Computed values

compound, space group, case, functional, remark, result
Si3N4 on the polar faces of Al0.25Ga0.75N, -, Si atom (bonded to 1 H at 1.42 Å and 3 N at 1.76 to 1.79 Å; 2.7 Å from the defect's centre; 2.2 Å into the amorphous Si3N4 from the interface at the metal face (0001) of Al0.25Ga0.75N) at interstitial H (charge -1; 0.9 Å into the amorphous Si3N4 from the interface at the metal face (0001) of Al0.25Ga0.75N) in a stack, r2SCAN ΔSCF on HSE06 geometries, atoms' shifts narrowly missed their lab check; one small model of the interface; a bond of the stack has broken; the frozen core made Si's shifts 12% too large in test molecules, silicon 2p binding energy minus its average over the interior of the amorphous Si3N4 lacking the defect -1.29 eV
SiO2 on the {0001} faces of 4H-SiC, -, Si atom (bonded to 3 C at 1.87 to 2.01 Å; 1.8 Å from the defect's centre; 3.5 Å into the 4H-SiC from the interface at the Si face (0001) of 4H-SiC) at a C vacancy (charge 0; 3.8 Å into the 4H-SiC from the interface at the Si face (0001) of 4H-SiC) in a stack, PBEsol ΔSCF on HSE06 geometries, atoms' shifts narrowly missed their lab check; one small model of the interface; the frozen core made Si's shifts 12% too large in test molecules, "ΔE_B(Si 2p) relative to the same atom in the defect-free system -0.16 eV; initial-state part of the defect-induced Si 2p BE shift (same atom, with vs. without the defect) 0.36 eV; final-state relaxation contribution to the Si 2p BE shift vs. the same atom with no defect -0.52 eV"
SiO2 on Si0.5Ge0.5(001) strained to Si, -, "Si atom (bonded to 1 H at 1.48 Å, 2 O at 1.64 to 1.65 Å and 1 Si at 2.31 Å; bonded to the added H; 0.2 Å into the Si0.5Ge0.5 from the interface) at interstitial H (charge 0; spin moment 1 μB; 0.6 Å into the amorphous SiO2 from the interface) in a stack", r2SCAN ΔSCF on HSE06 geometries, atoms' shifts narrowly missed their lab check; one small model of the interface; the alloy is an ordered stand-in; the mean of any spin-split line; includes a wider rearrangement of the stack; the frozen core made Si's shifts 12% too large in test molecules, ΔE_B(Si 2p) relative to the same atom in the defect-free system -0.26 eV
hexagonal La2O3, P-3m1, "silicon-silicon pair (SiLa–SiLa), charge 0, atom: Si with 4 O at 1.64 to 1.67 Å, part of the defect", PBEsol ΔSCF on r2SCAN geometries, such values missed their lab check; the frozen core may make Si's shifts 10 to 20% too large, Si 2p core-level binding energy shift relative to substitutional Si on the La site in charge state +1 -0.36 eV
m-HfO2(001)/a-SiO2 heterostructure, -, Si atom (bonded to 3 O at 1.62 to 1.64 Å and 1 Si at 2.32 Å; 1.4 Å from the defect's centre; 6.7 Å into the amorphous SiO2 from the other interface) at an O vacancy (charge 0; 6.2 Å into the amorphous SiO2 from the interface) in a stack, HSE06 ΔSCF, atoms' shifts narrowly missed their lab check; one small model of the interface; the frozen core made Si's shifts 12% too large in test molecules, ΔE_B(Si 2p) relative to the same atom in the defect-free system -0.76 eV
diamond cubic Si, -, "antimony-platinum pair (SbSi–PtSi), charge -1, atom: Si with 1 Pt at 2.31 Å and 3 Si at 2.32 to 2.33 Å, 2.3 Å from the defect", r2SCAN ΔSCF, such values missed their lab check; the ground state's spin is unsure; one k-point can split like atoms by about 0.3 eV; the frozen core may make Si's shifts 10 to 20% too large, ΔE_B(Si 2p) relative to the perfect crystal -1.04 eV; initial-state term of ΔE_B(Si 2p) (defective minus perfect crystal) -1.00 eV; final-state term of the Si 2p CLS (referenced to the defect-free bulk) -0.04 eV
SiO2 on Si(001), -, "Si atom (bonded to 1 F at 1.61 Å and 3 Si at 2.34 to 2.42 Å; bonded to the added F; 0.7 Å into the Si from the interface) at a Si dangling bond (backed by three Si, a model of the Pb1 centre) with added F (charge 0; at the interface) in a stack", r2SCAN ΔSCF on HSE06 geometries, atoms' shifts narrowly missed their lab check; one small model of the interface; the frozen core made Si's shifts 12% too large in test molecules, ΔE_B(Si 2p) relative to the same atom in the defect-free system 1.01 eV
4H-SiC, P6_3mc, "silicon-chlorine pair (SiC–ClC), 4H polytype, charge +1, on the C site with 4 Si at 1.88 to 1.90 Å and the C site with 4 Si at 1.89 Å, atom: Si with 4 Si at 2.13 to 2.17 Å, part of the defect", HSE06 ΔSCF on r2SCAN geometries, such values missed their lab check; the frozen core may make Si's shifts 10 to 20% too large, Si 2p core-level shift with respect to the site-averaged pristine bulk value -2.45 eV